rev-vdW-DF2 predicts that HI* on the Si-terminated RhSi(011) surface (MnP structure type, axes b < a < c) (remark: some starts fell apart, so it may be short-lived) has a shortest I–Rh bond length between adsorbate and surface of 2.92 Å and a d(I–H) in the adsorbate of 1.67 Å.